PBEsol ΔSCF on r²SCAN+rVV10 geometries gives a C atom (in C3H9OSi; bonded to 3 H and Si; one of 2 alike) of the adsorbed product of the step O-SiMe3* + H2O2 → O-SiMe2(OMe)* + H2O (earlier: SiMe3(NMe2) binds at O-H and loses NMe2 as HNMe2) on (101) face of alpha-cristobalite SiO2 carrying 4.9 hydroxyls per square nanometre as single silanols (coverage 0.61 per nm²) (remark: its lab check passed, but had no case like this; the product may have lower forms) a C 1s BE (vs. E_vac of the adsorbate-free surface, one-point calibration to experiment) of 289.90 eV.
r²SCAN+rVV10 gives CH2 on clean Ir(111) (coverage 0.98 per nm², intact) (remark: at best metastable, as a reacted form is lower in r2SCAN+rVV10) a net atoms-in-molecules (Bader) charge on the adsorbate of -0.22 e, an adsorption-induced work function change of -0.24 eV and an absolute value of the Hirshfeld magnetic moment on the adsorbate of 0.00 Bohr magnetons.